Cu replacing Al at the coincidence heterointerface of Al3Sc(111) and the N-terminated (0001) face of WC-prototype TaN, one solute atom per 0.87 nm², matched at 1:4 surface cells, rotated by 0°, TaN strained by -1.6% and -1.6% | r²SCAN (remark: not checked against measurements; an idealized interface, with no sites tried inside the TaN; the conductor would break within itself first; the fracture surfaces are metastable) | free-surface segregation energy from a substitutional site in bulk Al3Sc (negative if bound) (solute on the Al3Sc fracture surface): 0.47 eV
P in place of an interfacial Sc atom in the Al3Sc(111)/Ti(0001) coincidence cell, one solute atom per 0.87 nm², matched at 1:4 surface cells, rotated by 0°, Ti strained by -1.6% and -1.6% | r²SCAN (remark: not checked against measurements; an idealized interface, with no sites tried inside the Ti; the conductor would break within itself first) | free-surface segregation energy from a substitutional site in bulk Al3Sc (negative if bound) (solute on the Ti fracture surface): -2.45 eV